Simulation summary

optB88-vdW//rev-vdW-DF2 predicts that IrO(CH2CHCHCH2) adsorbed on the Ir(100) surface (remark: the same calculation in rev-vdW-DF2 missed its lab check; some starts fell apart, so it may be short-lived) has a formation energy ΔE_f with respect to solid iridium and gaseous CH4, H2O and H2 of 3.01 eV.

RPBE//rev-vdW-DF2 predicts that Al(EtCp)(CH3) adsorbed on Al-terminated Ni2Al3(10-11) (remark: the same calculation in rev-vdW-DF2 missed its lab check; an adsorbate's ring lies on the surface, and has nearly left its metal) has a formation energy with Al(s), CH4(g) and H2(g) as reference states of 8.49 eV.

hybrid DFT (HSE06) gives substitutional Ga on an Si site near the amorphous SiO2/amorphous InGaZnO4 interface (0.1 Å into the amorphous SiO2 from interface 1, at a site bonded to 4 O, Fermi level at the VBM of amorphous InGaZnO4, against α-Ga and Si) (remark: one site in one model; not converged with the cell's size; a hybrid's energy for a metal is a doubtful reference; not checked against measurements) an E_f (q = +1) of 4.88 eV.

rev-vdW-DF2 predicts that NiCl adsorbed on Al/Ni-terminated NiAl(110) precovered with 12.8 Al per nm² (0.94 nm² cell) (remark: this method missed its lab check on clean surfaces) has a formation energy with Ni(s), HCl(g) and H2(g) as reference states of -1.55 eV and a shift in adsorption energy vs. the clean surface (positive if weaker) of -1.07 eV.